First-principles data

Q: What does SevenNet-0 (machine-learned potential) give for Ba2ZrPbO6 [P4/mmm] (+1% uniaxial strain along [001])?
A: The strain energy E$_{s}$ is 0.979 meV per atom and the σ$_{uniaxial}$ (tensile > 0) is 1.942 GPa.